DFT results

NiIrZrZn [F-43m]
functional: SevenNet-l3i5 (machine-learned potential)
formation energy: -0.53 eV/atom

RhPtAl2 [Pmmm]
functional: optB88-vdW
formation energy: -1.00 eV/atom

TiIrCoAl [F-43m]
functional: DFT-PBEsol
formation energy: -0.81 eV/atom

V10CoNi [C2/m]
functional: DFT-r2SCAN
formation energy: -0.07 eV/atom

ordered Cd0.25Mg0.75Se0.25Te0.75 [P3m1]
functional: DFT (LDA)
remark: doubtful: it includes the strain energy of another functional's geometry
formation energy: -0.79 eV/atom

Zn2SnMgTe4 [C2/m]
functional: r²SCAN+SOC
remark: doubtful: it includes the strain energy of another functional's geometry
formation energy: -0.40 eV/atom

NbHf2CN [R3m]
functional: SCAN+rVV10
remark: doubtful: it includes the strain energy of another functional's geometry
formation energy: -1.18 eV/atom

InRhNbLi [F-43m]
functional: DFT-HSE06
formation energy: -0.52 eV/atom

ordered Ga0.25Al0.75P0.5Sb0.5 [Cm]
functional: r²SCAN+SOC
remark: doubtful: it includes the strain energy of another functional's geometry
formation energy: -0.42 eV/atom

YCu3P2 [P-3m1]
functional: DFT-PBEsol
formation energy: -0.63 eV/atom

Zn6CuHf [P4/mmm]
functional: DFT-HSE06
formation energy: -0.10 eV/atom

ZrSiC2 [P3m1]
functional: AM05
formation energy: 0.02 eV/atom